Relaxed structures from a DFT study of AlH(CH3)2 adsorbed on Al-terminated γ-TiAl(110) precovered with 3.7 CH3CH(CH3)O per nm²

They can include metastable forms and reference structures, such as a clean host or a free molecule. Learned potentials proposed many of the starting structures, and made any amorphous part.

A slab (Al49C17H42O5Ti36), relaxed in rev-vdW-DF2 with the first 48 atoms held:
149
Lattice="12.1905 0 0 -4.0635 11.2331 0 0 0 30" pbc="T T F"
Al 0 1.404 6
Al 4.064 1.404 6
Al 8.127 1.404 6
Al 0 4.212 6
Al 4.064 4.212 6
Al 8.127 4.212 6
Al 0 7.021 6
Al 4.064 7.021 6
Al 8.127 7.021 6
Al 0 9.829 6
Al 4.064 9.829 6
Al 8.127 9.829 6
Ti 2.032 0 7.404
Ti 6.095 0 7.404
Ti 10.159 0 7.404
Ti 2.032 2.808 7.404
Ti 6.095 2.808 7.404
Ti 10.159 2.808 7.404
Ti -2.032 5.617 7.404
Ti 2.032 5.617 7.404
Ti 6.095 5.617 7.404
Ti -2.032 8.425 7.404
Ti 2.032 8.425 7.404
Ti 6.095 8.425 7.404
Al 0 1.404 8.808
Al 4.064 1.404 8.808
Al 8.127 1.404 8.808
Al 0 4.212 8.808
Al 4.064 4.212 8.808
Al 8.127 4.212 8.808
Al 0 7.021 8.808
Al 4.064 7.021 8.808
Al 8.127 7.021 8.808
Al 0 9.829 8.808
Al 4.064 9.829 8.808
Al 8.127 9.829 8.808
Ti 2.032 0 10.212
Ti 6.095 0 10.212
Ti 10.159 0 10.212
Ti 2.032 2.808 10.212
Ti 6.095 2.808 10.212
Ti 10.159 2.808 10.212
Ti -2.032 5.617 10.212
Ti 2.032 5.617 10.212
Ti 6.095 5.617 10.212
Ti -2.032 8.425 10.212
Ti 2.032 8.425 10.212
Ti 6.095 8.425 10.212
Al 4.076 1.396 11.644
Al 8.111 1.411 11.581
Al 0.013 4.186 11.639
Al 4.069 4.209 11.602
Al 8.113 4.24 11.594
Al 0.019 7.005 11.623
Al 4.05 7.014 11.607
Al 8.128 7.08 11.621
Al 0.022 9.821 11.624
Al 4.039 9.813 11.594
Al 0.008 1.389 11.661
Al 8.132 9.848 11.697
Ti 6.07 2.827 12.924
Ti 10.082 2.796 12.929
Ti 2.064 5.558 12.943
Ti 10.074 5.638 12.936
Ti 6.15 5.69 12.949
Ti -1.932 8.454 13.006
Ti 5.948 8.483 13.031
Ti 2.113 11.219 12.99
Ti 2.121 0.011 13.096
Ti 2.052 8.402 13.064
Ti 5.917 11.218 13.072
Ti 2.124 2.768 13.186
Al -0.204 1.431 14.309
Al 8.021 1.46 14.443
Al -0.194 4.144 14.386
H 2.37 4.238 14.352
Al 8.074 4.256 14.394
Al 0.017 6.998 14.406
Al 4.038 7.016 14.428
Al 8.108 7.038 14.381
Al 0.088 9.833 14.353
Al 4.28 4.218 14.464
Al 8.045 9.919 14.463
Al 4.503 1.427 14.716
Al 4.003 9.859 14.766
Al 2.034 0.737 15.582
O 8.223 2.87 15.718
O 0.076 5.514 15.663
O 4.116 5.621 15.746
O 8.319 8.427 15.671
H -2.144 6.47 16.54
O 3.814 10.197 16.489
H 10.428 1.41 16.554
H 1.834 4.953 16.596
H -2.094 8.966 16.586
C 4.828 1.092 16.701
H 5.923 1.184 16.81
H 9.751 3.779 16.765
H 6.579 5.887 16.764
H 1.589 7.397 16.84
H 5.768 7.459 16.843
C 0.854 5.364 16.895
C -3.028 8.44 16.871
H 4.579 0.063 16.998
C 8.995 2.995 16.963
C 4.471 5.738 17.156
C 9.676 1.687 17.308
H -0.014 3.418 17.319
H 5.245 3.73 17.32
C 5.799 6.456 17.294
C 9.488 7.023 17.309
H 3.622 8.325 17.331
H 8.939 0.871 17.351
H 4.348 1.764 17.421
C 1.731 1.023 17.527
H 8.565 6.475 17.545
C 1.042 6.729 17.522
H 3.677 6.348 17.62
C 3.649 9.391 17.639
H 8.052 10.156 17.613
H 3.502 3.869 17.671
H 1.478 9.54 17.689
H 0.665 1.002 17.796
H 2.123 2.016 17.799
C 0.149 4.385 17.818
C 4.478 4.363 17.788
H 7.542 4.37 17.816
H 0.071 7.19 17.755
C 8.447 9.197 17.975
H 5.77 9.513 18.04
H 2.26 0.283 18.147
C 8.064 3.441 18.077
H -0.823 4.785 18.143
H -2.095 7.058 18.228
H 10.174 1.77 18.287
H 7.313 2.663 18.281
H 6.073 6.554 18.356
H 7.614 8.599 18.368
C 2.338 9.71 18.351
H 1.612 6.648 18.461
C 4.827 9.585 18.592
H 0.765 4.2 18.712
H 2.326 10.766 18.66
H -3.047 9.407 18.802
H 4.702 4.434 18.864
H 8.641 3.619 18.999
H 4.781 10.579 19.063
H 2.221 9.081 19.248
H 4.821 8.826 19.392

A slab (Al49C17H42O5Ti36), relaxed in rev-vdW-DF2 with the first 48 atoms held:
149
Lattice="12.1905 0 0 -4.0635 11.2331 0 0 0 30" pbc="T T F"
Al 0 1.404 6
Al 4.064 1.404 6
Al 8.127 1.404 6
Al 0 4.212 6
Al 4.064 4.212 6
Al 8.127 4.212 6
Al 0 7.021 6
Al 4.064 7.021 6
Al 8.127 7.021 6
Al 0 9.829 6
Al 4.064 9.829 6
Al 8.127 9.829 6
Ti 2.032 0 7.404
Ti 6.095 0 7.404
Ti 10.159 0 7.404
Ti 2.032 2.808 7.404
Ti 6.095 2.808 7.404
Ti 10.159 2.808 7.404
Ti -2.032 5.617 7.404
Ti 2.032 5.617 7.404
Ti 6.095 5.617 7.404
Ti -2.032 8.425 7.404
Ti 2.032 8.425 7.404
Ti 6.095 8.425 7.404
Al 0 1.404 8.808
Al 4.064 1.404 8.808
Al 8.127 1.404 8.808
Al 0 4.212 8.808
Al 4.064 4.212 8.808
Al 8.127 4.212 8.808
Al 0 7.021 8.808
Al 4.064 7.021 8.808
Al 8.127 7.021 8.808
Al 0 9.829 8.808
Al 4.064 9.829 8.808
Al 8.127 9.829 8.808
Ti 2.032 0 10.212
Ti 6.095 0 10.212
Ti 10.159 0 10.212
Ti 2.032 2.808 10.212
Ti 6.095 2.808 10.212
Ti 10.159 2.808 10.212
Ti -2.032 5.617 10.212
Ti 2.032 5.617 10.212
Ti 6.095 5.617 10.212
Ti -2.032 8.425 10.212
Ti 2.032 8.425 10.212
Ti 6.095 8.425 10.212
Al 0.012 1.365 11.633
Al 4.067 1.394 11.61
Al 8.118 1.394 11.614
Al 0.002 4.199 11.598
Al 4.065 4.219 11.597
Al 8.135 4.238 11.623
Al 0.005 7.014 11.605
Al 4.046 7.026 11.617
Al 0.01 9.847 11.618
Al 4.036 9.843 11.632
Al 8.138 7.044 11.665
Al 8.14 9.822 11.676
Ti 2.052 2.778 12.905
Ti 6.103 2.811 12.899
Ti 10.167 2.798 12.897
Ti 2.008 5.618 12.984
Ti 6.096 5.643 13.037
Ti -1.895 8.445 13.045
Ti 1.965 8.448 13.046
Ti 6.006 8.437 12.993
Ti 6.032 0.003 13.083
Ti -1.995 5.635 13.057
Ti -1.938 11.205 13.133
Ti 6.065 11.219 13.06
Al 4.001 7.034 14.326
Al -0.02 1.357 14.414
Al 8.075 1.379 14.403
Al -0.016 4.202 14.371
Al 8.124 4.231 14.411
Al 3.995 4.283 14.35
Al 8.2 7.004 14.428
Al 4.01 9.827 14.368
Al 8.17 9.846 14.444
Al 4.094 1.474 14.499
Al 0.025 6.967 14.47
Al -0.005 9.8 14.738
O 0.153 2.8 15.662
O 8.252 2.783 15.685
O 4.204 3.025 15.735
O 7.862 8.413 15.68
H 0.29 6.813 16.169
H 5.933 7.952 16.275
H 10.153 2.462 16.431
H 6.142 3.371 16.394
H 1.955 2.377 16.591
H 1.665 4.83 16.685
O 0.012 9.459 16.651
H 6.383 10.397 16.68
C 9.151 2.669 16.839
C 5.134 3.313 16.835
H 4.859 5.472 16.767
C 6.87 8.288 16.76
C 0.967 2.781 16.878
H 9.519 4.807 16.95
H -2.605 10.05 16.962
H 3.482 0.151 17.064
H 8.608 0.582 17.111
H 7.458 6.259 17.215
H 3.035 8.876 17.22
H 5.404 1.241 17.352
C 1.108 4.198 17.394
Al 0.648 7.874 17.411
C 6.62 9.625 17.429
H 0.069 0.894 17.471
C 4.786 4.64 17.486
H 3.144 7.123 17.461
C 9.17 3.984 17.596
H 0.112 4.638 17.552
C -0.579 10.412 17.591
C 8.696 1.506 17.705
C 7.353 7.226 17.728
C 5.071 2.176 17.823
C 2.589 8.026 17.765
C 0.309 1.875 17.904
H 3.771 4.624 17.906
C -2.013 10.017 17.886
H 8.165 4.229 17.975
H 7.486 9.948 18.024
H 5.752 9.532 18.102
H 7.72 1.716 18.164
H 4.041 2.051 18.192
H 8.328 7.502 18.159
H -0.617 2.326 18.287
H 5.495 4.843 18.303
H -2.063 9 18.294
H 1.636 4.203 18.36
H -1.436 6.681 18.441
H 9.425 1.32 18.508
H 9.851 3.921 18.459
H 6.626 7.104 18.546
H -2.454 10.707 18.62
H 1.329 10.713 18.609
H 5.718 2.378 18.69
H 0.989 1.722 18.756
C -0.487 7.075 18.844
H 2.783 8.178 18.842
C 0.276 10.515 18.851
H 0.057 6.215 19.271
H 0.223 9.593 19.445
H 3.969 0.099 19.487
H -0.742 7.727 19.694

A slab (Al49C17H42O5Ti36), relaxed in rev-vdW-DF2 with the first 48 atoms held:
149
Lattice="12.1905 0 0 -4.0635 11.2331 0 0 0 30" pbc="T T F"
Al 0 1.404 6
Al 4.064 1.404 6
Al 8.127 1.404 6
Al 0 4.212 6
Al 4.064 4.212 6
Al 8.127 4.212 6
Al 0 7.021 6
Al 4.064 7.021 6
Al 8.127 7.021 6
Al 0 9.829 6
Al 4.064 9.829 6
Al 8.127 9.829 6
Ti 2.032 0 7.404
Ti 6.095 0 7.404
Ti 10.159 0 7.404
Ti 2.032 2.808 7.404
Ti 6.095 2.808 7.404
Ti 10.159 2.808 7.404
Ti -2.032 5.617 7.404
Ti 2.032 5.617 7.404
Ti 6.095 5.617 7.404
Ti -2.032 8.425 7.404
Ti 2.032 8.425 7.404
Ti 6.095 8.425 7.404
Al 0 1.404 8.808
Al 4.064 1.404 8.808
Al 8.127 1.404 8.808
Al 0 4.212 8.808
Al 4.064 4.212 8.808
Al 8.127 4.212 8.808
Al 0 7.021 8.808
Al 4.064 7.021 8.808
Al 8.127 7.021 8.808
Al 0 9.829 8.808
Al 4.064 9.829 8.808
Al 8.127 9.829 8.808
Ti 2.032 0 10.212
Ti 6.095 0 10.212
Ti 10.159 0 10.212
Ti 2.032 2.808 10.212
Ti 6.095 2.808 10.212
Ti 10.159 2.808 10.212
Ti -2.032 5.617 10.212
Ti 2.032 5.617 10.212
Ti 6.095 5.617 10.212
Ti -2.032 8.425 10.212
Ti 2.032 8.425 10.212
Ti 6.095 8.425 10.212
Al 0.007 1.367 11.63
Al 4.061 1.389 11.61
Al 8.126 1.402 11.615
Al 0.001 4.209 11.606
Al 4.063 4.207 11.595
Al 8.137 4.247 11.632
Al 0.016 7.012 11.617
Al 4.043 7.018 11.603
Al 0.008 9.844 11.621
Al 4.042 9.853 11.611
Al 8.136 7.041 11.673
Al 8.136 9.809 11.674
Ti 2.039 2.771 12.895
Ti 6.104 2.801 12.9
Ti 10.17 2.828 12.908
Ti 2.029 5.6 12.974
Ti 6.056 5.633 13.032
Ti 5.976 8.432 12.97
Ti 1.994 8.461 13.019
Ti 6.044 0.001 13.072
Ti -1.964 5.665 13.108
Ti -1.86 8.424 13.087
Ti -1.972 11.177 13.118
Ti 6.08 11.227 13.053
Al 3.995 7.023 14.315
Al 4.025 9.841 14.333
Al -0.018 1.367 14.423
Al 8.097 1.395 14.409
Al 0.006 4.215 14.402
Al 4.006 4.254 14.372
Al 8.105 4.253 14.409
Al 8.128 7.005 14.408
Al 8.155 9.838 14.424
Al 4.059 1.409 14.459
Al 0.151 6.985 14.533
Al -0.02 9.823 14.74
O 0.119 2.801 15.686
O 8.221 2.823 15.686
O 4.149 2.894 15.691
O 7.796 8.425 15.663
H 5.78 8.547 16.097
H 0.762 7.021 16.233
H -2.035 7.609 16.467
H 10.101 2.738 16.554
H 1.978 2.801 16.599
H 6.017 3.152 16.555
H 3.007 10.042 16.645
C 6.724 8.457 16.669
O -0.056 9.48 16.697
H -2.026 10.079 16.737
H 6.592 6.301 16.76
C 0.92 2.829 16.913
C 9.053 2.802 16.894
C 4.974 3.023 16.894
H 6.856 10.598 16.923
H 4.541 5.149 17.043
H 8.841 0.651 17.118
H 5.172 0.866 17.146
H 0.923 5 17.06
H 9.143 4.968 17.06
H 3.799 8.496 17.07
H 0.821 0.68 17.175
Al 1.208 8.259 17.329
C 2.965 9.171 17.321
C 6.69 7.157 17.448
C -1.36 9.468 17.375
C -1.91 8.053 17.465
C 6.876 9.687 17.541
C 0.601 1.599 17.741
C 8.698 1.57 17.708
C 4.835 1.752 17.707
C 0.635 4.121 17.657
C 8.843 4.095 17.664
C 4.519 4.247 17.673
H -0.435 4.205 17.901
H -0.46 1.583 18.034
H 3.778 1.614 17.978
H 7.649 1.606 18.04
H 3.494 4.113 18.05
H 7.786 4.212 17.951
H -2.889 8.077 17.959
H 7.591 7.013 18.061
H 5.814 7.158 18.116
H -1.252 7.41 18.064
H 7.815 9.669 18.115
H 6.034 9.742 18.249
H 3.149 9.54 18.348
H 5.186 4.418 18.534
H 9.341 1.503 18.6
H 5.42 1.818 18.638
H 9.45 4.092 18.583
H 1.204 4.154 18.599
H 1.213 1.59 18.656
H -0.791 11.096 18.706
C -1.239 10.098 18.756
C 1.076 7.382 19.113
H 1.985 6.755 19.192
H -2.238 10.19 19.209
H 0.22 6.727 19.332
H -0.627 9.471 19.42
H 1.151 8.118 19.932

A slab (Al49C17H42O5Ti36), relaxed in rev-vdW-DF2 with the first 48 atoms held:
149
Lattice="12.1905 0 0 -4.0635 11.2331 0 0 0 30" pbc="T T F"
Al 0 1.404 6
Al 4.064 1.404 6
Al 8.127 1.404 6
Al 0 4.212 6
Al 4.064 4.212 6
Al 8.127 4.212 6
Al 0 7.021 6
Al 4.064 7.021 6
Al 8.127 7.021 6
Al 0 9.829 6
Al 4.064 9.829 6
Al 8.127 9.829 6
Ti 2.032 0 7.404
Ti 6.095 0 7.404
Ti 10.159 0 7.404
Ti 2.032 2.808 7.404
Ti 6.095 2.808 7.404
Ti 10.159 2.808 7.404
Ti -2.032 5.617 7.404
Ti 2.032 5.617 7.404
Ti 6.095 5.617 7.404
Ti -2.032 8.425 7.404
Ti 2.032 8.425 7.404
Ti 6.095 8.425 7.404
Al 0 1.404 8.808
Al 4.064 1.404 8.808
Al 8.127 1.404 8.808
Al 0 4.212 8.808
Al 4.064 4.212 8.808
Al 8.127 4.212 8.808
Al 0 7.021 8.808
Al 4.064 7.021 8.808
Al 8.127 7.021 8.808
Al 0 9.829 8.808
Al 4.064 9.829 8.808
Al 8.127 9.829 8.808
Ti 2.032 0 10.212
Ti 6.095 0 10.212
Ti 10.159 0 10.212
Ti 2.032 2.808 10.212
Ti 6.095 2.808 10.212
Ti 10.159 2.808 10.212
Ti -2.032 5.617 10.212
Ti 2.032 5.617 10.212
Ti 6.095 5.617 10.212
Ti -2.032 8.425 10.212
Ti 2.032 8.425 10.212
Ti 6.095 8.425 10.212
Al 4.076 1.397 11.644
Al 8.111 1.412 11.581
Al 0.013 4.187 11.639
Al 4.069 4.209 11.602
Al 8.113 4.241 11.594
Al 0.019 7.006 11.624
Al 4.05 7.015 11.606
Al 8.128 7.081 11.622
Al 0.022 9.821 11.625
Al 4.038 9.814 11.593
Al 0.008 1.39 11.661
Al 8.132 9.848 11.697
Ti 6.069 2.828 12.924
Ti 10.08 2.797 12.929
Ti 2.065 5.559 12.944
Ti 10.074 5.639 12.936
Ti 6.148 5.691 12.948
Ti -1.931 8.454 13.008
Ti 5.947 8.485 13.03
Ti 2.112 11.22 12.991
Ti 2.122 0.013 13.095
Ti 2.052 8.403 13.065
Ti 5.915 11.219 13.073
Ti 2.124 2.769 13.186
Al -0.204 1.433 14.309
Al 8.02 1.461 14.444
Al -0.195 4.144 14.384
H 2.373 4.24 14.353
Al 8.074 4.257 14.394
Al 0.018 6.997 14.409
Al 4.038 7.018 14.428
Al 8.109 7.038 14.381
Al 0.088 9.834 14.355
Al 4.282 4.221 14.466
Al 8.043 9.923 14.458
Al 4.5 1.43 14.714
Al 4.004 9.86 14.768
Al 2.033 0.738 15.581
O 8.22 2.871 15.718
O 0.075 5.51 15.664
O 4.118 5.625 15.749
O 8.319 8.433 15.664
H -2.128 6.502 16.549
O 3.82 10.196 16.493
H 10.411 1.392 16.554
H 1.828 4.931 16.598
H -2.112 8.999 16.596
C 4.815 1.103 16.702
H 5.911 1.187 16.814
H 9.762 3.77 16.752
H 6.582 5.91 16.765
H 1.602 7.377 16.845
H 5.759 7.477 16.841
C 0.851 5.35 16.897
C -3.04 8.46 16.872
H 4.556 0.079 17.007
C 8.999 2.997 16.959
C 4.474 5.747 17.158
C 9.666 1.683 17.31
H -0.034 3.411 17.318
H 5.258 3.742 17.322
C 5.798 6.474 17.293
C 9.494 7.049 17.315
H 3.617 8.323 17.332
H 8.921 0.876 17.364
H 4.338 1.785 17.414
C 1.724 1.022 17.526
H 8.578 6.488 17.55
C 1.05 6.712 17.526
H 3.678 6.353 17.622
C 3.628 9.39 17.639
H 1.457 9.531 17.626
H 8.006 10.161 17.596
H 3.517 3.876 17.683
H 0.657 0.997 17.791
H 2.112 2.015 17.801
C 0.136 4.376 17.818
C 4.492 4.374 17.793
H 7.564 4.394 17.807
H 0.083 7.181 17.759
C 8.412 9.209 17.966
H 2.253 0.282 18.147
C 8.078 3.462 18.073
H -0.834 4.785 18.141
H 5.738 9.521 18.103
H -2.093 7.095 18.235
H 10.171 1.769 18.286
H 7.319 2.694 18.288
H 7.582 8.6 18.349
C 2.297 9.701 18.314
H 6.072 6.576 18.355
H 1.618 6.624 18.465
C 4.777 9.592 18.625
H 2.272 10.756 18.627
H 0.749 4.186 18.713
H -3.097 9.431 18.801
H 4.722 4.448 18.868
H 8.661 3.641 18.991
H 4.714 10.588 19.09
H 2.156 9.068 19.205
H 4.749 8.838 19.428

A slab (Al49C17H42O5Ti36), relaxed in rev-vdW-DF2 with the first 48 atoms held:
149
Lattice="12.1905 0 0 -4.0635 11.2331 0 0 0 30" pbc="T T F"
Al 0 1.404 6
Al 4.064 1.404 6
Al 8.127 1.404 6
Al 0 4.212 6
Al 4.064 4.212 6
Al 8.127 4.212 6
Al 0 7.021 6
Al 4.064 7.021 6
Al 8.127 7.021 6
Al 0 9.829 6
Al 4.064 9.829 6
Al 8.127 9.829 6
Ti 2.032 0 7.404
Ti 6.095 0 7.404
Ti 10.159 0 7.404
Ti 2.032 2.808 7.404
Ti 6.095 2.808 7.404
Ti 10.159 2.808 7.404
Ti -2.032 5.617 7.404
Ti 2.032 5.617 7.404
Ti 6.095 5.617 7.404
Ti -2.032 8.425 7.404
Ti 2.032 8.425 7.404
Ti 6.095 8.425 7.404
Al 0 1.404 8.808
Al 4.064 1.404 8.808
Al 8.127 1.404 8.808
Al 0 4.212 8.808
Al 4.064 4.212 8.808
Al 8.127 4.212 8.808
Al 0 7.021 8.808
Al 4.064 7.021 8.808
Al 8.127 7.021 8.808
Al 0 9.829 8.808
Al 4.064 9.829 8.808
Al 8.127 9.829 8.808
Ti 2.032 0 10.212
Ti 6.095 0 10.212
Ti 10.159 0 10.212
Ti 2.032 2.808 10.212
Ti 6.095 2.808 10.212
Ti 10.159 2.808 10.212
Ti -2.032 5.617 10.212
Ti 2.032 5.617 10.212
Ti 6.095 5.617 10.212
Ti -2.032 8.425 10.212
Ti 2.032 8.425 10.212
Ti 6.095 8.425 10.212
Al 4.01 1.413 11.592
Al 0.01 4.18 11.607
Al 4.059 4.235 11.573
Al -0.004 7 11.585
Al 8.134 7.015 11.62
Al 4.085 7.073 11.608
Al -0.03 9.805 11.592
Al 8.146 9.829 11.641
Al 0.036 1.394 11.673
Al 8.127 1.403 11.707
Al 8.132 4.16 11.657
Al 4.068 9.879 11.661
Ti 5.897 0.022 12.927
Ti -1.994 5.515 12.937
Ti 6.096 5.629 12.896
Ti 2.07 5.651 12.854
Ti 5.899 2.823 13.046
Ti 2.068 2.865 13.025
Ti -1.994 8.36 13.001
Ti 2.008 8.449 13.002
Ti 6.102 8.507 13.092
Ti -1.975 11.174 13.138
Ti 10.27 0.061 13.185
Ti 10.265 2.721 13.237
Al 8.256 9.728 14.338
Al 7.783 1.45 14.392
Al 8.062 4.148 14.413
Al 0.194 4.282 14.441
Al 4.027 4.285 14.416
Al -0.016 7.008 14.371
Al 8.12 6.998 14.374
Al 4.02 7.096 14.381
Al 0.103 9.734 14.449
Al 3.964 9.863 14.386
Al 0.4 1.421 14.47
Al 4.04 1.423 14.517
O 10.793 1.32 14.951
O 7.74 0.023 15.682
O 8.23 5.601 15.679
O 4.164 5.717 15.708
O 0.189 5.717 15.77
Al -1.586 11.012 15.982
H -0.197 9.886 16.141
H 5.78 0.061 16.33
C 10.396 1.322 16.371
H 9.346 1.652 16.368
H 6.107 5.905 16.41
H 5.894 10.426 16.392
H 10.118 5.496 16.532
H 2.01 6.365 16.513
H 4.476 2.054 16.612
H -1.083 3.339 16.716
C 3.618 1.391 16.805
C 5.095 5.817 16.838
H 9.358 7.797 16.836
C 2.718 11.225 16.79
C 9.078 5.65 16.872
C 1.047 6.01 16.919
H 2.636 9.063 16.852
H 4.887 7.963 17.004
H 7.495 10.861 17.037
C 6.445 11.172 16.977
H 2.809 2.059 17.144
H 6.959 2.126 17.129
C 11.216 2.333 17.145
H 5.426 3.703 17.115
H 1.704 3.953 17.109
H 0.095 2.062 17.15
H 0.186 8.002 17.163
H 8.684 3.567 17.318
C 8.944 7.024 17.502
C 2.819 9.91 17.533
C 4.782 7.068 17.636
H 3.948 0.778 17.662
C 7.014 1.185 17.699
C 5.008 4.553 17.671
C 1.275 4.752 17.733
H 7.885 7.26 17.698
H -3.165 9.739 17.746
C 8.675 4.542 17.826
C 0.405 7.103 17.759
C -2.401 10.527 17.751
H 3.968 4.323 17.937
H 3.761 7.041 18.046
H 3.809 9.792 17.999
H 6.045 11.192 18.005
H 7.998 1.126 18.19
H 10.876 2.357 18.192
H 0.332 4.398 18.174
H 7.667 4.714 18.228
H -0.532 6.742 18.208
H 1.235 0.173 18.259
H 2.054 9.876 18.325
H -1.564 10.166 18.376
H 6.241 1.219 18.482
H 9.489 7.074 18.456
H 5.49 7.165 18.476
H 5.582 4.665 18.603
H 1.973 4.963 18.557
H 1.086 7.395 18.575
H 9.381 4.496 18.669

A slab (Al49C17H42O5Ti36), relaxed in rev-vdW-DF2 with the first 48 atoms held:
149
Lattice="12.1905 0 0 -4.0635 11.2331 0 0 0 30" pbc="T T F"
Al 0 1.404 6
Al 4.064 1.404 6
Al 8.127 1.404 6
Al 0 4.212 6
Al 4.064 4.212 6
Al 8.127 4.212 6
Al 0 7.021 6
Al 4.064 7.021 6
Al 8.127 7.021 6
Al 0 9.829 6
Al 4.064 9.829 6
Al 8.127 9.829 6
Ti 2.032 0 7.404
Ti 6.095 0 7.404
Ti 10.159 0 7.404
Ti 2.032 2.808 7.404
Ti 6.095 2.808 7.404
Ti 10.159 2.808 7.404
Ti -2.032 5.617 7.404
Ti 2.032 5.617 7.404
Ti 6.095 5.617 7.404
Ti -2.032 8.425 7.404
Ti 2.032 8.425 7.404
Ti 6.095 8.425 7.404
Al 0 1.404 8.808
Al 4.064 1.404 8.808
Al 8.127 1.404 8.808
Al 0 4.212 8.808
Al 4.064 4.212 8.808
Al 8.127 4.212 8.808
Al 0 7.021 8.808
Al 4.064 7.021 8.808
Al 8.127 7.021 8.808
Al 0 9.829 8.808
Al 4.064 9.829 8.808
Al 8.127 9.829 8.808
Ti 2.032 0 10.212
Ti 6.095 0 10.212
Ti 10.159 0 10.212
Ti 2.032 2.808 10.212
Ti 6.095 2.808 10.212
Ti 10.159 2.808 10.212
Ti -2.032 5.617 10.212
Ti 2.032 5.617 10.212
Ti 6.095 5.617 10.212
Ti -2.032 8.425 10.212
Ti 2.032 8.425 10.212
Ti 6.095 8.425 10.212
Al -0.007 1.416 11.621
Al 4.053 1.412 11.616
Al -0.003 4.207 11.606
Al 4.07 4.207 11.611
Al 8.129 4.182 11.626
Al -0.001 7.03 11.617
Al 4.071 7.043 11.621
Al 8.127 7.02 11.61
Al -0.008 9.814 11.62
Al 4.078 9.836 11.645
Al 8.117 9.819 11.609
Al 8.139 1.41 11.65
Ti 2.042 5.633 12.898
Ti 6.112 5.616 12.907
Ti 10.162 5.577 12.918
Ti -2.077 11.221 12.927
Ti 2.002 11.232 12.927
Ti 2.039 2.83 13.011
Ti -2.028 8.409 13.036
Ti 6.091 8.444 13.049
Ti 10.214 0.037 13.09
Ti 6.082 2.791 13.077
Ti 10.161 2.77 13.124
Ti 2.039 8.441 13.069
Al 8.155 9.82 14.314
Al 4.036 1.413 14.423
Al 0.005 4.21 14.412
Al 4.022 4.197 14.394
Al -0.017 7.032 14.426
Al 4.053 7.044 14.429
Al 8.111 7.038 14.407
Al 0.016 9.822 14.421
Al 4.066 9.842 14.448
Al 0.202 1.428 14.465
Al 8.056 1.381 14.486
Al 8.083 4.2 14.453
O 3.815 0.009 15.711
O 0.111 5.622 15.716
O 4.151 5.594 15.69
O 8.213 5.655 15.72
O 3.906 11.199 15.854
H 0.029 1.276 16.137
Al 10.543 0.586 16.198
H -2.2 10.895 16.305
H 2.038 10.531 16.438
H 2.002 5.301 16.497
H 6.037 5.346 16.502
H 6.097 1.772 16.61
H -2.305 7.581 16.644
H 9.946 5.103 16.703
H 2.435 2.058 16.774
C -1.24 11.157 16.79
C 0.996 5.531 16.884
C 5.011 5.495 16.874
H 6.381 9.249 16.855
C 2.894 11.04 16.917
C 9.005 5.622 16.956
H 5.244 7.636 17.022
H 1.404 7.665 16.953
H 8.029 9.865 17.046
H 4.609 3.38 17.089
H 9.92 2.962 17.167
H 0.449 3.452 17.217
H -0.713 9.099 17.184
C 6.961 10.127 17.169
C 6.499 1.157 17.431
C 9.309 7.037 17.408
C 2.673 1.258 17.493
C 10.063 1.951 17.566
H 7.85 3.905 17.631
C 1.026 6.863 17.609
H 8.377 7.591 17.605
H 3.788 9.194 17.6
C 4.581 4.296 17.697
C 4.93 6.79 17.651
C -0.831 10.043 17.734
C 0.51 4.401 17.773
H 7.318 1.704 17.914
H 3.587 1.527 18.041
C 8.244 4.852 18.024
H 3.902 6.968 18.002
H 0.021 7.133 17.963
C 3.463 10.158 18.012
H 3.558 4.425 18.082
H 5.702 1.012 18.175
H 1.84 1.198 18.211
H 9.194 1.69 18.185
H 10.934 1.985 18.246
H -0.487 4.621 18.185
H 0.122 10.277 18.234
H -2.296 7.014 18.341
H 6.801 10.286 18.253
H 7.409 5.452 18.412
H 1.688 6.798 18.487
H 5.593 6.764 18.529
H -1.605 9.895 18.504
H 4.323 10.636 18.502
H 5.26 4.155 18.551
H 1.205 4.254 18.616
H 2.69 9.961 18.772
H 8.916 4.611 18.863
